A nanosheet of As5P in Aem2, No. 39 (layer number N = 1) was studied in HSEsol (remark: doubtful), where its valence band maximum below the vacuum level equals 4.69 eV. The (010) surface plane of Al3BP3As in Pmm2, No. 25 (9.3 Å thin film) was studied in LDA, where its valence band maximum below the vacuum level equals 5.17 eV. Within HISS, the (11-20) surface of GaAl2N2P in P3m1 (5.0 Å film) is found to have a valence band maximum below the vacuum level of 5.82 eV. A nanosheet of In2SeS in Pmn21, No. 31 (layer number N = 1) was studied in HSE06+D3, where its valence band maximum below the vacuum level equals 6.63 eV. Within rev-vdW-DF2, a sheet of WTe2 in P-6m2 (3 layers) is found to have a valence band maximum below the vacuum level of 4.75 eV. A (11-20) film of CaZrP2 (about 9 Å thick (on the ordered crystal's own axes), with Ba for the outermost Ca) was studied in HSE12s+SOC, where its valence band maximum below the vacuum level equals 3.16 eV. The (010) surface plane of orthorhombic Cu2CdGeSe4 (13.7 Å thin film) was studied in HSE06, where its valence band maximum below the vacuum level equals 5.51 eV. Within r2SCAN+D3(BJ), the (11-20) surface of Ba2AuP in R-3m (18.5 Å film) is found to have a valence band maximum below the vacuum level of 3.26 eV. Within r2SCAN+D3(BJ)-ATM, the (100) surface of Ca2ZrO4 in Pbam (11.4 Å film) is found to have a valence band maximum below the vacuum level of 5.93 eV. The (100) surface of Sr3GeO in Pnma (3.5 Å film) was studied in PBEsol, where its valence band maximum below the vacuum level equals 2.57 eV. The (100) surface plane of CaAl2Te4 in P4/nbm, No. 125 (12.0 Å thin film) was studied in HSE06, where its valence band maximum below the vacuum level equals 6.14 eV. Within PBEsol+D3(BJ), a nanosheet of Ga4SeS3 in C2/m, No. 12 (layer number N = 1) is found to have a valence band maximum below the vacuum level of 6.05 eV. Within r2SCAN, the (11-20) surface plane of PbSn2Se2Te in P3m1, No. 156 (4.3 Å thin film) is found to have a valence band maximum below the vacuum level of 4.86 eV. Ta substituting for Zr in a sheet of ZrTiI4 (1 in 6) was studied in r2SCAN, where its valence band maximum below the vacuum level equals 4.01 eV. The (11-20) surface plane of BaLaNO in R3m, No. 160 (9.4 Å thin film) was studied in PBEsol+D3, where its valence band maximum below the vacuum level equals 2.20 eV. Within PBEsol, the (110) surface plane of CaInBr3 in Cmcm, No. 63 (8.0 Å thin film) is found to have a valence band maximum below the vacuum level of 5.82 eV. Within r2SCAN+SOC, the (110) surface plane of half-Heusler TiIrAs in F-43m, No. 216 (8.3 Å thin film) is found to have a valence band maximum below the vacuum level of 4.25 eV. Within PBEsol, the (001) surface of KTcO3 in P21/m (19.6 Å film) is found to have a valence band maximum below the vacuum level of 3.55 eV. Within TM, the (111) surface plane of vacancy-ordered double perovskite Rb2HfCl6 in Fm-3m, No. 225 (11.7 Å thin film) is found to have a valence band maximum below the vacuum level of 6.99 eV. Within r2SCAN+rVV10, the (101) surface plane of scheelite-type YVO4 (9.1 Å thin film) is found to have a valence band maximum below the vacuum level of 6.38 eV. The (100) surface plane of RbK2H2F in I4/mmm, No. 139 (7.9 Å thin film) was studied in LDA, where its valence band maximum below the vacuum level equals 3.48 eV. Within HSE06, the (110) surface plane of La2RhSn4 in Amm2, No. 38 (6.5 Å thin film) is found to have a valence band maximum below the vacuum level of 3.77 eV. Within vdW-DF3-opt1, the (010) surface plane of HgZn4S2Te3 in Cm, No. 8 (8.3 Å thin film) is found to have a valence band maximum below the vacuum level of 5.51 eV. Within HSE12s, the (010) surface plane of RuBiSb in P21/c, No. 14 (6.8 Å thin film) is found to have a valence band maximum below the vacuum level of 4.77 eV.